{"formula": "bare hexagonal La2O3(0001)", "case": "band of the La-O stretch of O bonded to La and Mo (mixed with the antisymmetric La-O stretch of O bonded to three La and Mo; the lower in wavenumber of 2 such; 2 modes per cell) at the reacting site after the step MoO2Cl2 → MoO2Cl* + Cl*, 1.2 nm² cell", "xc": "rev-vdW-DF2", "remark": "such values missed their lab check in r2SCAN+rVV10; the product may have lower forms", "harmonic wavenumber (intensity-weighted mean) [cm-1]": 317}
{"formula": "rutile tin dioxide", "sg": "P42/mnm", "case": "gallium-for-tin substitution paired with a hydrogen interstitial defect, charge +1, spin 1/2, about C1 symmetry, nucleus: H with 1 O at 0.98 Å, part of the defect, 2.45 Å from the atom with the most spin", "xc": "r2SCAN on HSE06 geometries", "isotropic ¹H hyperfine coupling a [MHz]": 0.70, "axial ¹H hyperfine coupling b (A∥ = a + 2b) [MHz]": 3.73, "net spin on the atom (in its Voronoi cell) [electrons]": 0.001}
{"formula": "h-boron nitride", "case": "antisite boron on the nitrogen sublattice paired with a silicon-for-boron substitution, at the measured lattice, charge 0, spin 1/2, about Cs symmetry, nucleus: N with 3 B at 1.44 to 1.45 Å, 2.92 Å from the atom with the most spin, mean of 2 alike", "xc": "DD-PBE0 on HSE06 geometries", "isotropic ¹⁴N hyperfine coupling a [MHz]": 6.64, "axial ¹⁴N hyperfine coupling b (A∥ = a + 2b) [MHz]": 1.80, "quadrupole coupling eQVzz/h of ¹⁴N [MHz]": -0.11, "net spin on the atom (in its Voronoi cell) [electrons]": 0.035}
{"formula": "transition state of the gas-phase addition MoO2(acac)2 + Si2H6 → MoO(SiH3O)(SiH3)(acac)2", "case": "singlet path; acac: acetylacetonate", "xc": "ωB97X-D3(BJ)", "magnitude of the imaginary frequency [cm-1]": 272, "Mo-Si distance (additional bond between the two reactants) [Å]": 2.85, "Mo-Si Mayer bond order (additional bond between the two reactants)": 0.34, "total Hirshfeld charge on the first reactant's atoms [e]": 0.15}